First-principles data

With r2SCAN0, we obtain for LiMg7(IO4)(SO4)7 in P1 a calculated energy band gap of 4.83 eV. Calculations on a (301)-oriented Ta6Ni16Ge3Si4 surface in I4/mmm (NSP calculation) with r2SCAN yield a surface energy per unit area of 2.43 J/m2.